DD-RSH-CAM run on cubic yttrium oxide in Ia-3, vanadium substituting for yttrium, on the 24d site with 6 O neighbours at a mean 2.28 Å (remark: this charge state isn't settled) finished: d_min(V–O), q = +3 = 1.72 Å, V off-site displacement, q = +3 = 0.23 Å